Computed values

When the (110) Sc4Rh5In surface (P4/mmm) (film thickness 9.1 Å) is calculated with HISS, the computed band gap is 0.0 eV.

We ran HSE06 hybrid DFT on the (110) V3Ru surface (Fm-3m) (film thickness 8.4 Å) and found that its computed band gap is 0.0 eV.